Simulation summary

When In₂Te (C2/m, #12) is calculated with MACE-MPA-0 (machine-learned potential) (remark: doubtful), the formation energy is -0.22 eV/atom. In the lab, In2Te (phase not stated) shows a formation enthalpy of -19 kcal/mol (298 K).